Computed values

With HSE06, we obtain for As substituting for Nb in WC-type NbN in P-6m2 (1 in 18) a density of states within about 0.4 eV of the Fermi energy of 0.086 states/eV per atom.
Calculations on neutral V<sub>Al</sub> (4-fold site) in barium magnesium aluminum silicide (BaMgAl<sub>2</sub>Si) in Imm2, orthorhombic (supercell size: 25 atoms) with r2SCAN yield a density of states within about 0.4 eV of the Fermi energy of 0.310 states/eV per atom.
Calculations on Cl substituting for S (5-fold site) in CaScCuS3 in Cmcm (1 in 18) with LDA yield a computed largest energy gap near the Fermi level of 0.776 eV and a computed HOMO-LUMO gap of 0.000 eV.
Calculations on the (11-20) surface of intermetallic V<sub>2</sub>Fe in P-3m1, trigonal (film 8.1 angstroms in thickness) with r2SCAN yield a mean distance to the closest neighbouring atom of 2.400 angstrom, a geometric slab thickness excluding atomic radii of 6.197 angstrom and a shortest interatomic distance d<sub>min</sub> of 2.300 angstrom.
With PBEsol, we obtain for neutral Pt<sub>i</sub> in intermetallic YPtAu<sub>2</sub> in I-4m2, tetragonal (36-atom simulation cell, with respect to the elemental phases) a defect formation enthalpy ΔH<sub>f</sub> of 2.43 eV.
With HSE06, we obtain for the (101) surface of V2Ir3Zn in P4/mmm (10.7 Å film) a density of states within about 0.2 eV of the Fermi energy of 0.453 states/eV per atom.
Calculations on the (010) surface of intermetallic SrAu<sub>2</sub>Sn<sub>2</sub> in P2<sub>1</sub>/m, monoclinic (film 6.9 angstroms in thickness) with r2SCAN+SOC (remark: doubtful: it includes the strain energy of another functional's geometry) yield an E<sub>surf</sub> of 0.74 J m⁻².
Calculations on a (10-10)-oriented film of zirconium aluminum arsenide (Zr<sub>6</sub>AlAs<sub>2</sub>) (about 13 Å thick, orientation given in the ordered crystal's axes, with titanium in place of the outermost zirconium) with PBEsol yield a density of states within about 0.2 eV of the Fermi energy of 0.802 states/eV per atom, a spin polarization near E<sub>F</sub> of 24.25 % and a largest single-site spin moment (m<sub>max</sub>) of 0.869 Bohr magnetons.
Calculations on a sheet of Zr2TiSe6 in P-31m (2 layers) with rVV10 (remark: doubtful: the gap is so narrow that the bands may be crossed or inverted) yield a computed bandgap of 0.13 eV.
Calculations on the (010) surface of CoPTe in Pca2<sub>1</sub>, orthorhombic (film 5.8 angstroms in thickness) with MACE-MPA-0 (machine-learned potential) yield an E<sub>surf</sub> of 0.45 J m⁻².
With PBEsol, we obtain for a (101)-oriented film of intermetallic NiCuIn<sub>4</sub> (thickness ≈ 7 Å, indexed as {111} in the underlying cubic cell) an electron work function of 4.18 eV.
Calculations on Sn<sub>Ge</sub> in Y<sub>4</sub>Ge<sub>2</sub>N in I4/mmm, tetragonal (1-in-10 replacement) with r2SCAN yield a density of states within about 0.4 eV of the Fermi energy of 0.603 states/eV per atom.
Calculations on the (0001) surface of intermetallic ScPt<sub>3</sub>Ga<sub>3</sub> in R-3, rhombohedral (film 11.7 angstroms in thickness) with r2SCAN+rVV10 yield an electron work function of 3.02 eV.
Calculations on neutral Ta<sub>Ti</sub> (site 4 of 4) in intermetallic Ti<sub>4</sub>TaRu<sub>3</sub>Cu<sub>2</sub> in Cm, monoclinic (supercell size: 30 atoms) with HSE06 yield a density of states within about 0.4 eV of the Fermi energy of 0.378 states/eV per atom.
Calculations on scandium zirconium nitride (Sc<sub>2</sub>ZrN<sub>3</sub>) in P-3m1, trigonal with r2SCAN+SOC yield a density of states within about 0.4 eV of the Fermi energy of 0.171 states/eV per atom.
Calculations on neutral Sb<sub>i</sub> in cobalt antimonide (Co<sub>2</sub>Sb<sub>3</sub>) in R-3c, rhombohedral (30-atom host supercell, Co-rich regime) with HSE06 (remark: doubtful: it includes the strain energy of another functional's geometry) yield a defect formation enthalpy ΔH<sub>f</sub> of 2.06 eV.